the 180° domain wall on (10-10) in wurtzite BeO (the zigzag inversion boundary IDB*, at +4% biaxial strain across the polar axis) was studied in r2SCAN+rVV10, where its mean Be bond length inside a domain equals 1.679 Å, its d_mean(Be) at the domain wall equals 1.675 Å and its mean Be bond length at the transition state for domain-wall motion equals 1.688 Å.